We ran PET-MAD (a learned potential, unrelaxed) on sample 2 of an amorphous Ti0.33Si0.67 contact to Si with C inserted in a void within the film (site 1, without neighbours) and found that its ΔE_seg (bulk reference) is 1.58 eV.
When the As-for-Si substitution at plane 5, site 1 (4-fold coordinated by Si) in a-Ti0.50Si0.50-on-Si contact sample 3 is calculated with r2SCAN (VASP, relaxed), the ΔE_seg (bulk reference) is -0.00776 eV, the electron injection barrier shift is -0.380 eV and the dopant-induced volume change ΔV is 3.60 Å³.
When In-doped a-Ti0.50Si0.50/Si contact sample 19 (dopant on Si site 4, layer 2, coordination: 1 Ti + 4 Si) is calculated with PET-MAD (a learned potential, unrelaxed), the ΔE_seg (bulk reference) is -0.454 eV.
We ran PET-MAD (a learned potential, unrelaxed) on the Se-doped a-Ti0.50Si0.50/Si contact (sample 11, dopant on Si site 8 in the film, coordination 7 Ti + 2 Si) and found that its ΔE_seg (bulk reference) is -0.468 eV.
When B-doped a-Ti0.50Si0.50/Si contact sample 15 (dopant on Si site 4, layer 2, coordination: 1 Ti + 4 Si) is calculated with PET-MAD (a learned potential, unrelaxed), the ΔE_seg (bulk reference) is -0.124 eV.
When the As-for-Ge substitution at plane 1, site 2 (2 Ge + 2 Si coordination) in a-Ti0.50(Si,Ge)0.50-on-Si0.5Ge0.5 contact sample 7 is calculated with r2SCAN (VASP, relaxed), the ΔE_seg (bulk reference) is -0.581 eV, the electron injection barrier shift is -0.439 eV and the dopant-induced volume change ΔV is 0.715 Å³.
We ran PET-MAD (a learned potential, unrelaxed) on interstitial S in the amorphous film of an a-Ti0.62(Si,Ge)0.38/Si0.5Ge0.5 contact (site 2, 1 Ti, 2 Ge and 2 Si neighbors, sample 3) and found that its ΔE_seg (bulk reference) is 2.24 eV.
We ran r2SCAN (VASP, relaxed) on the S-for-Si substitution at plane 1, site 1 (4-fold coordinated by Si) in a-Ti0.33Si0.67-on-Si contact sample 2 and found that its ΔE_seg (bulk reference) is -1.66 eV, its electron injection barrier shift is -0.393 eV and its dopant-induced volume change ΔV is 5.59 Å³.
We ran r2SCAN (VASP, relaxed) on Sb for Si in plane 5 (site 1, with 1 Ge and 3 Si as neighbours) at a contact of amorphous Ti0.33(Si,Ge)0.67 on Si0.5Ge0.5, sample 4 and found that its ΔE_seg (bulk reference) is -0.159 eV, its electron injection barrier shift is -0.781 eV and its dopant-induced volume change ΔV is 9.18 Å³.
When P for Si in plane 1 (site 1, with 2 Ti, 1 Ge and 3 Si as neighbours) at a contact of amorphous Ti0.50(Si,Ge)0.50 on Si0.5Ge0.5, sample 4 is calculated with HSE06 + spin-orbit coupling, the ΔE_seg (bulk reference) is -0.978 eV and the electron injection barrier shift is -0.0464 eV.
When the Sb-for-Si substitution at plane 5, site 4 (4-fold coordinated by Si) in a-Ti0.50Si0.50-on-Si contact sample 14 is calculated with r2SCAN (VASP, relaxed), the ΔE_seg (bulk reference) is -0.439 eV, the electron injection barrier shift is -0.657 eV and the dopant-induced volume change ΔV is 7.57 Å³.
When Ga for Ge in plane 2 (site 4, with 1 Ti, 3 Ge and 1 Si as neighbours) at a contact of amorphous Ti0.33(Si,Ge)0.67 on Si0.5Ge0.5, sample 4 is calculated with PET-MAD (a learned potential, unrelaxed), the ΔE_seg (bulk reference) is -0.493 eV.
When the Al-doped a-Ti0.50Si0.50/Si contact (sample 1, dopant on Si site 7 in the film, coordination 6 Ti + 2 Si) is calculated with r2SCAN (VASP, relaxed), the ΔE_seg (bulk reference) is -0.936 eV, the electron injection barrier shift is 0.00248 eV and the dopant-induced volume change ΔV is 2.19 Å³.
When Se for Ge in the film (site 1, with 5 Ti and 1 Ge as neighbours) at a contact of amorphous Ti0.50(Si,Ge)0.50 on Si0.5Ge0.5, wide sample 3 is calculated with r2SCAN (VASP, unrelaxed), the ΔE_seg (bulk reference) is -2.95 eV and the electron injection barrier shift is -0.026 eV.
We ran PET-MAD (a learned potential, unrelaxed) on P for Si in plane 3 (site 1, with 4 Si as neighbours) at a contact of amorphous Ti0.50Si0.50 on Si, wide sample 1 and found that its ΔE_seg (bulk reference) is 0.0857 eV.
We ran r2SCAN (VASP, relaxed) on the B-for-Si substitution at plane 3, site 2 (4-fold coordinated by Si) in a-Ni0.50Si0.50-on-Si contact sample 1 and found that its ΔE_seg (bulk reference) is -0.349 eV, its electron injection barrier shift is 0.354 eV and its dopant-induced volume change ΔV is -10.6 Å³.